First-principles data

PBEsol predicts that Zn impurity at the hcp Ru (20-21)[1-210] symmetric tilt GB (1.39 solute atoms per nm²) (remark: the same calculation in r2SCAN missed its lab check) has a most negative segregation energy among the sites, from the most stable site in bulk Ru (negative = attractive) of -0.74 eV.